Simulation summary

Sc8CN3 (R-3m) by r2SCAN, with the LDA for the positron -> lifetime of delocalized positrons in the perfect lattice 193 ps
InGa2N3 (Cmc21) by r2SCAN, with the LDA for the positron -> lifetime of delocalized positrons in the perfect lattice 158 ps